Computed values

Sn$_2$Ge$_2$STe$_3$ (space group Pm, #6) / DFT-HSE06 / calculated band gap 0.83 eV